According to r2SCAN+rVV10, RuCu3Al4 in P4/mmm has a N(E) within ~0.2 eV of E_F of 0.243 states/eV per atom.
At the r2SCAN level, W5Cr in P4/mmm (on the lattice of V5Cr) shows a N(E) within ~0.2 eV of E_F of 0.453 states/eV per atom.